When orthorhombic ordered PbHf₀.₅Ti₀.₅O₃ (Pmm2) (ε_biax = -3% in the (001) plane) is calculated with SevenNet-l3i5 (machine-learned potential), the strain energy is 8.615 meV per atom and the average of the two in-plane principal stresses (tension taken as positive) is -2.284 GPa.